DFT results

VWN2 in P-6m2 | DFT (PBEsol) | formation energy from the elements: -0.87 eV/atom
Ba2Sn2Hf3ZrO12 in Cm | DFT (PBEsol) | excess enthalpy over a mechanical mixture of Pmm2 BaSnZr2O6 and Pmm2 BaSnHf2O6: 0.392 meV atom⁻¹